Simulation summary

Compound; Symmetry; System; Functional; Remark; Result
NH2/NH-terminated β-Si3N4(0001) (6.0 NH2 nm⁻², 6.0 NH nm⁻²); -; "band of the N-H stretch of weakly hydrogen-bonded NH bonded to two Si (mixed with the antisymmetric N-H stretch of NH2 bonded to Hf and Si; one mode per cell) at the reacting site after the step N-H* + Hf(NEtMe)4 → N-Hf(NEtMe)3* + HNEtMe, 1.5 nm² supercell"; rev-vdW-DF2; the product may have lower forms; mean length of the stretching bonds 1.022 Å
3C-silicon carbide; F-43m, No. 216; Pd_C, net charge +2 e; HSE06; from a small supercell, whose images affect the defect strongly; on-site force constant of Pd (in any direction) 17.1 eV/Å²
the aqueous cleavage of the Ge-O bond of Ge(GeH3)3-OH (a cluster model of germanium) by HF with H3O⁺; -; 3 further explicit waters, etchant at 1 mol/L, its parts already together, associative path; ωB97M-V/C-PCM//B3LYP-D4; "this method missed its lab check; the change with temperature is unreliable"; log10 of the Eyring rate per bond in s⁻¹ (80 °C, 1 mol/L of preassociated etchant) 8.3
molybdenum phosphide; P-6m2, No. 187; freestanding 2.39-nm-thick (0001)-oriented thin film, 15 atomic planes, both outermost planes Mo, [1-100] transport at 300 K; PBEsol on rescaled r2SCAN geometries; not checked against measurements; "ballistic conductance per width (Fermi level shifted by -0.2 eV) 19.4 G₀/nm; ballistic conductance per width (Fermi level shifted by -0.1 eV) 19.6 G₀/nm; ballistic conductance per width (Fermi level shifted by +0.1 eV) 18.3 G₀/nm; ballistic conductance per width (Fermi level shifted by +0.2 eV) 17.3 G₀/nm"
surface decomposition of AlBrI* to AlBr* + I* on the Al termination of Al3Ta(110); -; -; harmonic transition-state theory on RPBE//rev-vdW-DF2; the surface itself rearranges; log10 of the backward rate constant in s⁻¹ (300 °C, per site at unit coverages) 11.5
amorphous SiO2 with 4.1 OH per nm²; -; "etch step (*O)2SiCl2 + HF(g) → (*O)SiCl2F + *OH (HF breaking the Si-O back bond; once the site has reacted with 1 HCl), at the Si that starts bonded to O at 1.60, O at 1.61, Cl at 2.02 and Cl at 2.04 Å, whose 1.61 Å bond breaks, 1.45 nm² cell"; HSE06-D3(BJ)//r2SCAN+rVV10; "not checked against measurements; one patch of a glass that a learned potential made; one site of one small amorphous model; the surface is metastable, as it has a lower form"; "adsorption energy before reaction (negative if bound) -0.63 eV; reaction energy (from the separated reactants to the product) -0.61 eV"
zinc-blende AlAs; F-43m; H migration by the interstitial mechanism, path: the lowest for long-range travel, charge +1; HSE06; not checked against measurements; "lowest principal value of the saddle's elastic dipole less the ground state's orientation average (positive if it expands the crystal) -6.7 eV; middle principal value of the saddle's elastic dipole less the ground state's orientation average (positive if it expands the crystal) -1.7 eV; highest principal value of the saddle's elastic dipole less the ground state's orientation average (positive if it expands the crystal) -1.5 eV"
cyclo[CH(CH2CH3)CH2CH2CH2CH2CH2]* → cyclo[C(CH2CH3)CH2CH2CH2CH2CH2]* + H* on Ru(10-11); -; -; RPBE//rev-vdW-DF2; not checked against measurements; reaction energy (each species adsorbed separately) 0.47 eV
substrate-free ZrO2 film with a thickness of 8 cation layers, cut parallel to the (001) plane of the polar Pca21 crystal; -; polar axis [001], no adsorbates, faces labeled by the initial (as-cut) polarization direction; r2SCAN+rVV10; "not checked against measurements; the film left that phase as it relaxed, and what it became depends on the search"; "mean bond length of O bound to 2 cations (at the polarization's negative face) 2.03 Å; mean Bader charge of O bound to 2 cations (at the polarization's negative face) -1.27 e; mean bond length of O bound to 3 cations (at the polarization's negative face) 2.11 Å; mean Bader charge of O bound to 3 cations (at the polarization's negative face) -1.33 e"
Hf-substituted perovskite SrTiO3 (2 Hf on Ti sites per 8 formula units); -; stress-free SQS, single configuration, sp. gr. Cc, pseudocubic c ≥ b ≥ a; PBEsol on r2SCAN+rVV10 geometries; "not checked against measurements; functionals give different space groups"; "mean Born effective charge of Ti along a 6.66 e; mean Born effective charge of Ti along b 6.66 e; mean Born effective charge of Ti along c 6.18 e; mean Born effective charge of O along a -3.06 e; mean Born effective charge of O along b -3.06 e; mean Born effective charge of O along c -2.87 e"
S adatom defect in free-standing monolayer WSe2 (2H phase); -; -; r2SCAN+rVV10; -; most stable charge with Fermi level in mid gap 0.00 e
phosphorus-doped 4H-SiC (P6_3mc) containing 1.3×10²¹ cm⁻³ of substitutional P_C (2.78% of that sublattice); -; periodic neutral impurity centers of 3m symmetry, hexagonal site with a first shell of 4 Si, pristine r2SCAN lattice vectors, non-SOC calculation; r2SCAN; "the same calculation in HSE06 missed its lab check; another form is close in energy, and other methods may prefer it"; "optical effective mass along c (undoped host with as many electrons in rigid bands) 0.694 m_e; optical effective mass perpendicular to c (undoped host with as many electrons in rigid bands) 0.376 m_e"
gaseous CoBr(CO)3; -; name: bromotricarbonylcobalt; ωB97M-V//ωB97X-D3(BJ); "not checked against measurements; a ground state's spin is unsure"; "vertical ionization energy 8.82 eV; adiabatic ionization energy 8.39 eV; adiabatic electron affinity 1.77 eV"
hydrogenated a-SiCN containing 21 atom % H (Si46N32C26H28 supercell); -; reaction Si-C + NH3 → Si-NH2 + H-C of one molecule with one Si-C bond, a single typical 1.88 Å bond between the attacked Si (bound to 2 N, 2 C) and the leaving C (bound to 1 H, 3 Si, angles to the bond 109°, 114°, 116°); r2SCAN on r2SCAN+rVV10 geometries; "not checked against measurements; the glass is a bond-switching model; this glass's gap and easiest reactions may be those of defects"; energy of the molecule beside the bond before it reacts (relative to the free gas and the empty glass) -0.38 eV
the reaction NH3* + F* → NH2* + HF* on Si-terminated CoSi2(111); -; -; RPBE//rev-vdW-DF2; not checked against measurements; reaction energy (each species adsorbed separately) 0.81 eV
porous organosilicate glass (SiCOH) with two methyl groups to three Si (modelled as Si27C18O45H54); -; reaction Si-O + HCl → Si-Cl + H-O of one molecule with one Si-O bond, at one 1.62 Å bond picked as typical, with the attacked Si bonded to 3 O and 1 C, and the leaving O to 2 Si at an angle of 150° to the bond; r2SCAN+rVV10; "the glass is a bond-switching model; rough, as the saddle's unstable mode wasn't resolved"; zero-point correction to the transition-state energy (relative to the free gas and the empty glass) 0.11 eV